Calculated properties

With r2SCAN+rVV10, we obtain for C₁₇H₂₃ (P-3) a bulk modulus of 34 GPa.

Calculations on a dilute Cu dopant in WTaZr₂C₄ (R-3m) with r2SCAN yield a heat of solution of Cu of 1.96 eV, a heat of solution of Cu at saturation of 1.96 eV, a change of volume by one atom of Cu of 9.7 Å³ and an excess of the heat at saturation over that from the element of 0.00 eV.

With r2SCAN, we obtain for Ta12Sb3Se2 (Cmmm) a volume of 21 Å³ per atom.

Calculations on Ga₂MgO₄ (R-3) with HSE06 yield a volume of 13 Å³ per atom.

Calculations on Ni4Pt7 (P-1) with r2SCAN yield a net magnetic moment of 0.6 μB per atom.

With HSE06, we obtain for ordered Mg₀.₆₂₅Zn₀.₃₇₅O (P4/mmm) a calculated least direct gap of 3.99 eV.

Calculations on a (111)-oriented surface of VZnBiSrO₆ (Pnma) with r2SCAN yield a surface energy of 0.8 J/m².

With HSE06, we obtain for TaAgSiO₅ (C2/c) a volume of 13 Å³ per atom.

Calculations on the (100) surface of GeSiS3 (P21/c) with band alignment in G0W0 (on r2SCAN's bands) yield an ionisation energy by G0W0 at the most stable face of 6.94 eV and an electron affinity by G0W0 of 3.63 eV.

With r2SCAN, we obtain for a neutral N vacancy defect (Vac_N) in Cs₂B₃ON₃ (P321) (N-rich) a formation energy of 7.0 eV.

Calculations on Pb2BeSi2O7 (C2/c) with r2SCAN, of the electrons alone, at long wavelengths yield a birefringence of 0.074 and a refractive index of 1.962.

Calculations on 8H-ZnS (P63mc) with HSE06 yield a calculated band gap of 3.3 eV. In experiments on it, the band gap is 3.83 eV (8H).

With GW (G₀W₀@r2SCAN), we obtain for BeSiN₂ (P2₁2₁2₁) a calculated band gap of 7.9 eV.

Calculations on BeGaSiN3 (P21) with a calculation of effective masses (r2SCAN on HSE06's structure, without spin-orbit coupling) yield a distance from the electrons' edge to the other spin's of 0.00 eV, an electrons' distance to the next band at their edge of 0.93 eV, a holes' least distance to the next band, among the states near their edge of 0.01 eV, a hole mass in the lightest direction of 1.08 mₑ, a hole mass in the heaviest direction of 2.47 mₑ and a distance from the holes' edge to the other spin's of 0.00 eV.

With r2SCAN, we obtain for a (011)-oriented surface of Ta₂MnCu₃K₆Se₄S₈ (Fddd) a surface energy of 0.2 J/m².

Calculations on In20Sn3N24 (P31m) with HSE06 yield a calculated least direct gap of 0.45 eV.